Simulation summary

KCaClBr2 in Cmcm, (100) surface, 8.4 Å film | HSE | electron affinity 2.1 eV
KBi2SbO6 in R3 | GGA-PBEsol | calculated widest gap near the Fermi level 2.520 eV | calculated gap between filled and empty levels 2.520 eV